Calculated properties

HSE06 run on K2PbSeSO8 (space group R3m) (remark: doubtful: two programs disagree under PBEsol) finished: length of lattice vector c = 21.17 Å
r2SCAN run on Li12Sb3As (space group Pm-3m, #221) finished: reciprocal of the direction-averaged inverse hole effective mass = 0.307 m_e, formation energy referenced to the Fm-3m phases of Li3Sb and Li3As = 7.735 meV per atom
r2SCAN run on SrCaAu2Ga2 intermetallic (space group P-3m1, #164) (remark: without LO-TO splitting) finished: maximum zone-center phonon frequency (no LO-TO splitting) = 205 cm^-1
vdW-DF3-opt2 run on hafnium aluminum selenide HfAlSe (space group P4/nmm, #129) finished: calculated band gap Eg = 0.00 eV
LDA run on aluminum indium telluride AlInTe2 (space group I222, #23) finished: atomic volume = 28.4 Å³/atom
HSE06 run on strontium calcium magnesium selenide SrCa3Mg2Se6 (space group C2, #5) (remark: doubtful: it includes the strain energy of another functional's geometry) finished: formation energy referenced to the Immm phases of Ca2MgSe3 and Sr2MgSe3 = 4.568 meV per atom
rMS-RPBEl run on TiNiAl4 intermetallic (space group Amm2, #38) finished: electronic density of states near the Fermi level (within about 0.2 eV) = 0.539 states/eV per atom
r2SCAN run on calcium silver phosphide CaAgP (space group P6_3/mmc, #194) (remark: without LO-TO splitting) finished: maximum zone-center phonon frequency (no LO-TO splitting) = 265 cm^-1
r2SCAN run on magnesium zinc oxide Mg3ZnO4 (space group Pmm2, #25) finished: atomic volume = 11.0 Å³/atom
HSE06 run on Sn2ReMoS8 (space group P3m1) finished: electronic density of states near the Fermi level (within about 0.4 eV) = 0.144 states/eV per atom
LAK run on Tl2LaAcSe3S (space group Pm, #6) finished: electron effective mass m* = 1.30 m_e
vdW-DF-cx run on yttrium cobalt silicide YCoSi (space group P4/nmm, #129) finished: electronic density of states near the Fermi level (within about 0.2 eV) = 0.958 states/eV per atom, maximum local spin moment = 0.000 Bohr magnetons
r2SCAN+D3(BJ) run on CuO2F6 (space group P-1, #2), at 1 GPa finished: lattice parameter along the a axis = 4.818 Å, b = 4.797 Å, length of lattice vector c = 4.848 Å, calculated density = 3.381 g/cc, mean nearest-neighbour (NN) spacing = 1.620 Å, average of the 6 shortest interatomic distances from the Cu site = 1.760 Å
r2SCAN run on potassium bifluoride (space group R-3m, #166) finished: static relative permittivity = 5.0
optPBE-vdW run on BiSbAs2 (space group R3m, #160) finished: calculated band gap Eg = 0.00 eV
vdW-DF-cx run on Sc4Te3SeS3 (space group C2) finished: atomic volume = 23.7 Å³/atom
SCAN run on Ni2GaZn intermetallic (space group P6_3/mmc, #194) finished: electronic density of states near the Fermi level (within about 0.2 eV) = 0.539 states/eV per atom
PBEsol run on NiPdAg4 intermetallic (space group Pmmm, #47) finished: bulk modulus B0 = 146 GPa
PBEsol run on KAlSe2 (space group R-3m) finished: electron effective mass m* = 0.36 m_e
optB88-vdW run on MgCd2ZnSe4 (space group Pm) finished: electron effective mass m* = 0.10 m_e
r2SCAN+D3(BJ)-ATM run on FrRbK2OBr2 (space group I4mm), on the lattice of FrRbK2OI2 (remark: without LO-TO splitting) finished: maximum zone-center phonon frequency (no LO-TO splitting) = 275 cm^-1
HSE06 run on cobalt iridium germanide CoIrGe2 (space group Pmn2_1, #31), [010] axis strained uniaxially by +2% (remark: doubtful: it relaxed to a cell whose proportions differ from the given one's by over 8%) finished: softest optical mode frequency at q = 0 (negative if unstable) = 85.41 cm^-1
LDA run on ruthenium aluminide (space group I4_1/amd, #141) finished: electronic density of states near the Fermi level (within about 0.2 eV) = 0.914 states/eV per atom, mean Fermi speed = 3.320 10⁵ m/s
r2SCAN run on ZrAgIn2 intermetallic (space group P4/mmm, #123) (remark: without LO-TO splitting) finished: maximum zone-center phonon frequency (no LO-TO splitting) = 195 cm^-1
r2SCAN+D3(BJ) run on Bi2Au2O2SSe (space group P4mm, #99) (remark: without LO-TO splitting) finished: maximum zone-center phonon frequency (no LO-TO splitting) = 422 cm^-1
PBEsol run on Ag7Al intermetallic (space group Fm-3m, #225) finished: softest optical mode frequency at q = 0 (negative if unstable) = 51.09 cm^-1, electron-phonon mass enhancement parameter λ = 0.217, electron MFP at 300 K = 24.20 nm
PBEsol run on zinc-blende ZnS (space group F-43m, #216) finished: calculated band gap Eg = 2.09 eV [observed: band gap = 3.8 eV (zincblende, direct)]
r2SCAN run on indium gallium aluminum antimonide InGaAl2Sb4 (space group P-4m2, #115) finished: reciprocal of the direction-averaged inverse hole effective mass = 0.129 m_e
PET-OMat-S (machine-learned potential) run on cubic perovskite FeBaO3, ε_biax = +1.2% in the (111) plane finished: softest optical mode frequency at q = 0 (negative if unstable) = 155.3 cm^-1
rMGGAC run on SrGeSeO6 (space group P312, #149) finished: electron effective mass m* = 0.61 m_e
HSE06 run on copper silicide Cu4Si (space group I4/m, #87) finished: electronic density of states near the Fermi level (within about 0.2 eV) = 0.177 states/eV per atom, arithmetic mean of the Voigt and Reuss shear moduli = 45.99 GPa, modulus of elasticity (Hill average) = 124.2 GPa, elastic constant C11 = 191.3 GPa, elastic constant C12 = 116.4 GPa, elastic constant C13 = 115.4 GPa
r2SCAN run on Cd2Mg2SeTe3 (space group P3m1), +4.5% shear strain between [1-100] and [11-20] finished: strain energy = 2.844 meV per atom, tangential stress = 0.620 GPa